Computed values

Task: estimate the PBEsol on r²SCAN geometries result for tantalum diffusion via vacancies in IrAl (Pm3̄m, No. 221) (replacing iridium, with an iridium-site vacancy as its partner).
Answer: magnetic moment of Ta at the transition state 0 Bohr magnetons